DFT results

We ran r²SCAN on Sm$_3$Tl$_5$ in Cmcm and found that its real relative permittivity (n² − k²) at 633 nm is -2.8 and its Im(ε) at 633 nm is 21.
When HfGe in Cmcm is calculated with r²SCAN, the real relative permittivity (n² − k²) at 633 nm is 3.3 and the Im(ε) at 633 nm is 20.
We ran r²SCAN on BaZn$_9$Al$_4$ in I4/mcm and found that its real relative permittivity (n² − k²) at 633 nm is -15 and its Im(ε) at 633 nm is 26.
When CoNi$_4$Al$_5$ in P4/mmm is calculated with r²SCAN, the real relative permittivity (n² − k²) at 633 nm is -0.56 and the Im(ε) at 633 nm is 7.5.
When BaYMg$_2$ in P4/mmm is calculated with r²SCAN, the real relative permittivity (n² − k²) at 633 nm is -2.8 and the Im(ε) at 633 nm is 11.
We ran r2SCAN+rVV10 on Pt$_3$Au$_3$Te$_8$ in R-3m and found that its real relative permittivity (n² − k²) at 633 nm is 1.3 and its Im(ε) at 633 nm is 15.
We ran r²SCAN on Sc4GeAs2Se in P2/m and found that its real relative permittivity (n² − k²) at 633 nm is 8.1 and its Im(ε) at 633 nm is 13.
We ran r²SCAN on Fe6CoPd in R-3m and found that its real relative permittivity (n² − k²) at 633 nm is -4.0 and its Im(ε) at 633 nm is 21.
When Zr$_2$Rh$_2$Sn in P4/mbm is calculated with r²SCAN, the real relative permittivity (n² − k²) at 633 nm is 6.6 and the Im(ε) at 633 nm is 22.
We ran r²SCAN on Ti4C2O in C2/m and found that its real relative permittivity (n² − k²) at 633 nm is 0.03 and its Im(ε) at 633 nm is 19.
We ran r²SCAN on La3Zn2In in P4/mmm and found that its real relative permittivity (n² − k²) at 633 nm is -2.6 and its Im(ε) at 633 nm is 22.
We ran r²SCAN on ZrFeBC in P4/nmm and found that its real relative permittivity (n² − k²) at 633 nm is 0.14 and its Im(ε) at 633 nm is 23.
When Co5Al in Cmmm is calculated with r²SCAN, the real relative permittivity (n² − k²) at 633 nm is -7.7 and the Im(ε) at 633 nm is 21.
We ran r²SCAN on Pd$_2$CuGa$_8$ in C2/m and found that its real relative permittivity (n² − k²) at 633 nm is -13 and its Im(ε) at 633 nm is 33.
We ran r²SCAN on ThIrAl in P-62m and found that its real relative permittivity (n² − k²) at 633 nm is 3.0 and its Im(ε) at 633 nm is 20.
When ScNiAu$_2$ in I-4m2 is calculated with r²SCAN, the real relative permittivity (n² − k²) at 633 nm is 4.7 and the Im(ε) at 633 nm is 28.
When Sc2MgHf2 in P-3m1 is calculated with r²SCAN, the real relative permittivity (n² − k²) at 633 nm is -0.96 and the Im(ε) at 633 nm is 21.
We ran r²SCAN on Lu2Pt in Pnma and found that its real relative permittivity (n² − k²) at 633 nm is 3.6 and its Im(ε) at 633 nm is 18.
We ran r²SCAN on Hf$_3$Ni in Pm-3n and found that its real relative permittivity (n² − k²) at 633 nm is -8.9 and its Im(ε) at 633 nm is 32.
We ran r²SCAN on ZrNiIr in P63/mmc and found that its real relative permittivity (n² − k²) at 633 nm is 4.5 and its Im(ε) at 633 nm is 24.
We ran r²SCAN on Ag$_2$Al in P2$_1$/m and found that its real relative permittivity (n² − k²) at 633 nm is -14 and its Im(ε) at 633 nm is 20.
When HfPdPtIn in F-43m is calculated with r²SCAN, the real relative permittivity (n² − k²) at 633 nm is -2.7 and the Im(ε) at 633 nm is 7.1.
When Ti2MoNi in Fm-3m is calculated with r²SCAN, the real relative permittivity (n² − k²) at 633 nm is -0.30 and the Im(ε) at 633 nm is 25.
We ran r²SCAN on Ti$_6$CN in C2/m and found that its real relative permittivity (n² − k²) at 633 nm is 1.4 and its Im(ε) at 633 nm is 19.